Calculated properties

[GFN1-xTB (tight binding)] GaAl4As4P (space group I-4m2) (remark: without LO-TO splitting): highest phonon wavenumber at q = 0 (without LO–TO splitting) = 403 cm-1
[HSE06] ZnAg₂GeTe₄ (space group I4̄2m, #121) (remark: doubtful): calculated min. direct gap = 0.374 eV
[TM] AlIr₂Sr₂Si (space group P4mm, #99), -1.5% biaxial strain in the (001) plane: electronic density of states near the Fermi level (within about 0.2 eV) = 0.554 states/eV per atom, strain energy per atom = 6.481 meV atom⁻¹, ⟨σ∥⟩ (tension positive) = -2.894 GPa
[WC] HfAuCuIn (space group F-43m): mean atomic volume = 17 Å³ per atom